Computed values

the gas-phase reaction H2O + Si(OCH3)(OSiH3)3 → Si(OH)(OSiH3)3 + CH3OH (second reactant: a molecular model of a methoxy group; surface modeled: silica) was studied in CCSD(T)//ωB97X-D3(BJ) (remark: not checked against measurements), where its enthalpy change of the reaction at 298 K equals 6.0 kJ mol⁻¹.

the gas-phase reaction Al(dmap)Cl2 → Al(CH3N(CH2)CH3)Cl2 + CH3CHO (dmap: 1-dimethylamino-2-propoxide) was studied in rev-vdW-DF2//PBE0-D3(BJ) (remark: not checked against measurements), where its reaction enthalpy ΔrH at T = 298 K equals 255.2 kJ mol⁻¹.

the gas-phase reaction MgCp2 + HF → MgCpF + CpH was studied in r²SCAN-D4//PBE0-D3(BJ) (remark: not checked against measurements), where its reaction enthalpy ΔHr at T = 298 K equals -22.3 kJ mol⁻¹.

Within ωB97M-V//PBE0-D3(BJ), the gas-phase reaction Nb(NMe2)5 + HF → NbF(NMe2)4 + HNMe2 (remark: not checked against measurements) is found to have a reaction enthalpy ΔHr at T = 298 K of -111.1 kJ mol⁻¹, a ΔGr at 298 K and 1 bar of -127 kJ mol⁻¹, a ΔGr at 500 K and 1 bar of -135 kJ mol⁻¹ and a ΔGr at 700 K and 1 bar of -143 kJ mol⁻¹.

Within r²SCAN-D4//PBE0-D3(BJ), the gas-phase reaction SeH(NHMe) → Se + MeNH2 (remark: not checked against measurements) is found to have a reaction enthalpy ΔHr at T = 298 K of 126.9 kJ mol⁻¹.

Within ωB97M-V//ωB97X-D3(BJ), the gas-phase silylation Ni(CH2CHCH2)2 + SiH4 → Ni(CH2CHCH2)(SiH3) + CH3CHCH2 (remark: not checked against measurements) is found to have an enthalpy change of the reaction at 298 K of 94.3 kJ mol⁻¹, a reaction Gibbs energy ΔrG at 100 °C and 1 bar of 69.8 kJ mol⁻¹, a reaction Gibbs energy ΔrG at 200 °C and 1 bar of 63.4 kJ mol⁻¹, a reaction Gibbs energy ΔrG at 300 °C and 1 bar of 57.1 kJ mol⁻¹ and a reaction Gibbs energy ΔrG at 400 °C and 1 bar of 50.9 kJ mol⁻¹.

Within PBE0-D3(BJ), the gas-phase reaction Ir(dmap)3 + H2O → Ir(OH)(dmap)2 + Hdmap (dmap: 1-dimethylamino-2-propoxo) (remark: not checked against measurements) is found to have a reaction enthalpy ΔHr at T = 298 K of 48.2 kJ mol⁻¹ and an entropy of reaction, ΔS_rxn (T = 298 K, P = 1 bar) of 90 J/(mol K).

Within r²SCAN+rVV10//PBE0-D3(BJ), the gas-phase reaction SiCl2(CH3)2 → SiCl2(CH2)(CH3) + H (remark: not checked against measurements) is found to have a reaction enthalpy ΔrH at T = 298 K of 409.2 kJ mol⁻¹.

Within CCSD(T)//ωB97X-D3(BJ), the bimolecular gas-phase addition step HCHO + WO2Cl2 → W(HCOO)(OH)Cl2 (remark: not checked against measurements; strong spin-orbit coupling is left out) is found to have an enthalpy change of the reaction at 298 K of 77.2 kJ mol⁻¹.

Within r²SCAN-D4//PBE0-D3(BJ), the gas-phase reaction cyclo[CH(CH3)CH2CH2CH2CH2] → cyclo[CH2CH2CH2CH2CH] + CH3 is found to have a reaction enthalpy ΔrH at T = 298 K of 319.3 kJ mol⁻¹.

the gas-phase reaction InBr3 + HF → InFBr2 + HBr was studied in ωB97M-V//PBE0-D3(BJ) (remark: not checked against measurements), where its reaction enthalpy ΔHr at T = 298 K equals 70.5 kJ mol⁻¹, its ΔGr at 298 K and 1 bar equals 65 kJ mol⁻¹, its ΔGr at 500 K and 1 bar equals 61 kJ mol⁻¹ and its ΔGr at 700 K and 1 bar equals 57 kJ mol⁻¹.

Within ωB97M(2)//PBE0-D3(BJ), the gas-phase reaction P(OiPr)3 + NH3 → P(NH2)(OiPr)2 + iPrOH (remark: not checked against measurements) is found to have a reaction enthalpy ΔHr at T = 298 K of 44.7 kJ mol⁻¹.

Within CCSD(T)//PBE0-D3(BJ), the gas-phase reaction Zr(OEt)4 + H2O → Zr(OH)(OEt)3 + EtOH (remark: not checked against measurements) is found to have a reaction enthalpy ΔHr at T = 298 K of 15.2 kJ mol⁻¹.

Within PBE0-D3(BJ), the gas-phase reaction Fe(iPr-amd)2 + HF → FeF(iPr-amd) + HiPr-amd (iPr-amd: N,N'-diisopropylacetamidinato) (remark: not checked against measurements) is found to have a reaction enthalpy ΔHr at T = 298 K of -4.9 kJ mol⁻¹ and an entropy of reaction, ΔS_rxn (T = 298 K, P = 1 bar) of 68 J/(mol K).

Within PBE0-D3(BJ)//ωB97X-D3(BJ), the gas-phase reaction MoCl5 + SiF(OH)(OSiH3)2 → Mo(OSiF(OSiH3)2)Cl4 + HCl (second reactant: a molecular model of a silanol beside a fluoride; surface modeled: silica) (remark: not checked against measurements) is found to have an enthalpy change of the reaction at 298 K of -35.0 kJ mol⁻¹.

the gas-phase reaction Al(C2H5)2(dmap) → Al(CH3NCH2CH(CH3)O)(C2H5)2 + CH3 (dmap: 1-dimethylamino-2-propoxide) was studied in ωB97M(2)//PBE0-D3(BJ) (remark: not checked against measurements), where its reaction enthalpy ΔrH at T = 298 K equals 334.5 kJ mol⁻¹.

the gas-phase reaction HfEt4 → HfHEt3 + C2H4 was studied in PBE0-D3(BJ) (remark: not checked against measurements), where its reaction enthalpy ΔHr at T = 298 K equals 138.7 kJ mol⁻¹ and its entropy of reaction, ΔS_rxn (T = 298 K, P = 1 bar) equals 137 J/(mol K).

the gas-phase reaction MoOI2 → MoI2 + O was studied in r²SCAN+rVV10//PBE0-D3(BJ) (remark: not checked against measurements), where its reaction enthalpy ΔrH at T = 298 K equals 655.2 kJ mol⁻¹.

the gas-phase reaction WF6 + Si(CH3)(OSiH3)3 → W(CH3)F5 + SiF(OSiH3)3 (second reactant: a molecular model of a methyl; surface modeled: a low-k organosilicate) was studied in PBE0-D3(BJ)//ωB97X-D3(BJ) (remark: not checked against measurements), where its enthalpy change of the reaction at 298 K equals 28.9 kJ mol⁻¹.

Within PBE0-D3(BJ), the gas-phase reaction MoOF3 + H2 → Mo(O)HF2 + HF (remark: not checked against measurements) is found to have a reaction enthalpy ΔHr at T = 298 K of 61.9 kJ mol⁻¹ and an entropy of reaction, ΔS_rxn (T = 298 K, P = 1 bar) of 15 J/(mol K).

Within PW6B95-D3(BJ)//ωB97X-D3(BJ), the reaction of NbBr5 with HCl to form NbBr4Cl and HBr in the gas phase (remark: the same calculation in ωB97M-V missed its lab check on transition metals' reaction enthalpies) is found to have an enthalpy change of the reaction at 298 K of 1.9 kJ mol⁻¹.

Within r²SCAN+rVV10//PBE0-D3(BJ), the gas-phase reaction Al(CH3)Cl2 → AlCl2 + CH3 (remark: not checked against measurements) is found to have a reaction enthalpy ΔrH at T = 298 K of 323.4 kJ mol⁻¹.

the gas-phase reaction Ta(OEt)5 + H2 → TaH(OEt)4 + EtOH was studied in ωB97M(2)//PBE0-D3(BJ) (remark: not checked against measurements), where its reaction enthalpy ΔHr at T = 298 K equals 125.9 kJ mol⁻¹.

the vapor-phase oxidative addition (OA) step Co(CH2CHCH2)(CO)2 + SiH4 → CoH(CH2CHCH2)(SiH3)(CO)2 was studied in r²SCAN-D4//ωB97X-D3(BJ) (remark: the same calculation in ωB97M-V missed its lab check on transition metals' reaction enthalpies; the bond is only partly broken in the product), where its enthalpy change of the reaction at 298 K equals -43.5 kJ mol⁻¹.